formula; symmetry; method; computed Eg [eV]
monoclinic C6H11N3; C2/c; HSE06 hybrid DFT; 5.37
triclinic Ca2TiWO6; P-1; HSE06 hybrid DFT; 0.27
KTlRuCl6; C2; HSE06 hybrid DFT; 1.61
K3LaBi2S6; C2/m; HSE06 hybrid DFT; 3.02
rhombohedral NiFe(BO3)2; R-3; r2SCAN+U; 0.00
triclinic B17H17S2; P-1; r2SCAN+rVV10; 3.25
YSeF; Cmcm; HSE06 hybrid DFT; 3.36
monoclinic KAc2IrO6(O2); P2/m; HSE06 hybrid DFT; 0.50